DFT results

- Br/Ge(100)-(2×1) with Br-Ge-Ge-Br dimers, etch step (*Ge)GeBr3 + HBr(g) → *GeH + GeBr4(g) (HBr breaking the last Ge-Ge back bond; once the site has reacted with 2 Br2), 1.28 nm² supercell: HSE06-D3(BJ)//r2SCAN+rVV10 with a ωB97M-V cluster correction (remark: r2SCAN+rVV10 missed its lab check on barriers; a barrierless path may exist; a higher saddle may lie on the way; includes the strain of a crowded layer; other bonds change too; the saddle covers only a later part of the step) reaction barrier relative to the initial structure of the pathway 1.12 eV, barrier height relative to the separated reactants 0.07 eV
- wurtzite aluminium nitride, Ti dopant on an Al site neighboring a C dopant on a N site, charge -1, spin 1/2, about Cs symmetry, nucleus: Ti with 1 C at 1.93 Å and 3 N at 2.02 to 2.10 Å, part of the defect and with the most spin: r2SCAN on HSE06 geometries (remark: transition-metal guests' couplings missed their lab check; much of the isotropic part may be the PAW potential's error; the orbital term is left out, and may be large; in a test radical the isotropic part was over 25% off the all-electron value) isotropic hyperfine parameter a for ⁴⁷Ti 27.0 MHz
- zinc-blende GaAs in F-43m, Ga on As's site next to Te on As's site, charge 0, spin 1/2, about Cs symmetry, nucleus: Ga with 4 As at 2.46 Å, 6.18 Å from the atom with the most spin: hybrid DFT (HSE06) N↑ − N↓ in the atom's Voronoi cell 0.022 electrons, l = 0 projected spin population in the atom's PAW sphere 0.003 electrons, net p-electron spin within the atom's projector augmented-wave sphere 0.015 electrons, atomic d spin population ρd (PAW sphere) 0.004 electrons
- bare Ir(111) substrate, ordered monolayer of the carboxylic acid C5H10O2 (R-COOH → RCOO* + ½ H2, R = butyl), Γ = 5.24 molecules nm⁻², 1/cell: r2SCAN+rVV10 on rev-vdW-DF2 geometries (remark: this kind of calculation missed its lab check; such changes were mostly too negative) work function change upon coating -2.32 eV